Within r2SCAN with the RPA's correction, the neutral K vacancy in rhombohedral K2Au3Te3 in R32 is found to have a RPA-corrected potassium vacancy formation energy of 3.19 eV.

FeSi16C15 in Cm was studied in r2SCAN, where its total magnetic moment per atom equals 0.00 μB per atom.

rhombohedral Cs2Rb2(BF4)2Te in R-3m was studied in r2SCAN, where its total magnetic moment per atom equals 0.00 μB per atom.

Within r2SCAN, an orthorhombic RaSrTa2O7(0 0 1) slab in Immm is found to have a surface energy γ of 0.68 J m⁻².

Within HSE06, monoclinic MgBe3SiN4 in P21/m is found to have a computed direct band gap of 4.33 eV.

orthorhombic cadmium tin arsenide (CdSnAs2) in Pbam was studied in PBEsol, where its total magnetic moment per atom equals 0.00 μB per atom.

Within r2SCAN, trigonal CaGaAlSi in P-3m1 is found to have a G of 40 GPa and an E-modulus of 98 GPa.

orthorhombic Hf6MnRu5 in Immm was studied in r2SCAN, where its computed electronic band gap equals 0.00 eV.

tetragonal Cu3SbTe4 in I-42m was studied in r2SCAN+rVV10 (remark: another defect is cheaper), where its formation energy E_f of the most favorable swap defect between two different elements equals 1.23 eV.

rhombohedral ordered Cd0.8Zn0.2Te in R3m was studied in r2SCAN+rVV10, where its G equals 15 GPa and its E-modulus equals 40 GPa.

trigonal Co2Ni in P-3m1 was studied in r2SCAN, where its formation energy from the elements equals 0.02 eV per atom.

Within r2SCAN, a (3 1 2)-oriented surface of tetragonal ditungsten boride (W2B) in I4/mcm is found to have an electron work function of 4.57 eV.

a trigonal Li7MgBi(10-13) slab in P3m1 was studied in r2SCAN+rVV10, where its surface energy γ equals 0.65 J m⁻².

tetragonal Ni12ZnSb3 in P4/mmm was studied in r2SCAN, where its formation energy from the elements equals -0.11 eV per atom.

rhombohedral SiAs2Te4 in R-3m was studied in r2SCAN+D4, where its total magnetic moment per atom equals 0.00 μB per atom.

Within r2SCAN, pyrite iridium oxide is found to have a largest atom-resolved magnetic moment of 0.28 μB, a magnetisation μ_0M of 0.25 T, an absolute DOS spin polarization at E_F of 22 % and an energy by which FM order is favored over the best competing order of 12 meV per magnetic atom.